With r2SCAN, we obtain for a Ru-on-Ir substitution in hexagonal Ir3Zr5 [P63/mcm, hexagonal] (1/12 substitution) a density of states N(E) averaged over approximately EF ± 0.4 eV of 0.816 states/eV per atom. With r2SCAN, we obtain for a Hf-on-Zr substitution in tetragonal Pt9FeZr2 [P4/mmm, tetragonal] (1/4 substitution) (remark: not the ground state) a density of states N(E) averaged over approximately EF ± 0.4 eV of 0.478 states/eV per atom, a spin polarization P close to the Fermi level of -25.36 %, a net μ_spin per cell of 10.25 Bohr magnetons and a largest local magnetic moment (spin contribution) of 3.709 Bohr magnetons. With SOGGA, we obtain for Pt4Zn3Al [C2/m] (remark: doubtful) a density of states N(E) averaged over approximately EF ± 0.4 eV of 0.191 states/eV per atom. Calculations on As substituting for Ge (9-fold site) in NiCo2Ge2 [Pmma] (1 in 12) with LDA yield a density of states N(E) averaged over approximately EF ± 0.4 eV of 0.731 states/eV per atom. Calculations on a Cd-on-In substitution in tetragonal Sn3In [I4/mmm, tetragonal] (1/9 substitution) with HSE03 yield a density of states N(E) averaged over approximately EF ± 0.4 eV of 0.486 states/eV per atom. With HSE06, we obtain for a neutral Ta-on-Ir antisite in Zr2Ta3Ir [P63/mmc] (36-atom cell) (remark: doubtful: the average over energy may be far from the value at the Fermi level itself, and can even change the other way) a density of states N(E) averaged over approximately EF ± 0.4 eV of 0.490 states/eV per atom. Calculations on W2Mo2GeSi7 [Cm] with r2SCAN yield a density of states N(E) averaged over approximately EF ± 0.4 eV of 0.107 states/eV per atom. Calculations on TaSe2 [P-6m2] with HISS yield a density of states N(E) averaged over approximately EF ± 0.4 eV of 0.539 states/eV per atom. With r2SCAN, we obtain for a Zr-on-Pt substitution in rhombohedral PtTe [R-3m, rhombohedral] (1/14 substitution) a density of states N(E) averaged over approximately EF ± 0.4 eV of 0.459 states/eV per atom. With r2SCAN, we obtain for CaAu5GaGe [Imm2] a density of states N(E) averaged over approximately EF ± 0.4 eV of 0.339 states/eV per atom. Calculations on tetragonal In12AgMg3 [P4/mmm, tetragonal] with r2SCAN yield a density of states N(E) averaged over approximately EF ± 0.4 eV of 0.361 states/eV per atom. With PBEsol, we obtain for orthorhombic RuTaP [Pnma, orthorhombic] a density of states N(E) averaged over approximately EF ± 0.4 eV of 0.348 states/eV per atom. With r2SCAN, we obtain for a neutral Cu vacancy (next to 4 Cu, 4 Mg and 4 Pd) in Mg2Pd3Cu3 [Pmmm] (32-atom cell) a density of states N(E) averaged over approximately EF ± 0.4 eV of 0.260 states/eV per atom. Calculations on a neutral Zr-site vacancy in tetragonal AgZr2S4 [I41/amd, tetragonal] (28-atom supercell) with GFN1-xTB (tight binding) yield a density of states N(E) averaged over approximately EF ± 0.4 eV of 0.331 states/eV per atom. With HSEsol, we obtain for L12 ZrAl3 [Pm-3m] a density of states N(E) averaged over approximately EF ± 0.4 eV of 0.368 states/eV per atom. Calculations on InP [P63/mmc] with PBEsol yield a density of states N(E) averaged over approximately EF ± 0.4 eV of 0.350 states/eV per atom.